Calculated properties

compound	case	functional	remark	core-level Ir 4f7/2 binding energy (from the Fermi level, calibrated to one measured line) [eV]	core-level Ir 4f7/2 binding-energy shift (relative to the substrate's own line) [eV]
bare Ir(111)	surface Ir atom (bonded to 9 Ir, and to Cl of the adsorbate; level with the adsorbate-free surface's top heavy atom; one of 4 alike) beside reacted Si2Cl6 (split into Cl2Si (on Ir), Cl3Si (on Ir) and Cl (on Ir)), coverage 0.98 per nm²	PBEsol ΔSCF on r²SCAN+rVV10 geometries	its lab check passed, but had no case like this; other products may be lower	60.51	-0.29